DFT results

crystal, symmetry, functional, cell volume per atom [Å³ per atom]
CsMgI3, P63/mmc, r²SCAN+rVV10, 40.1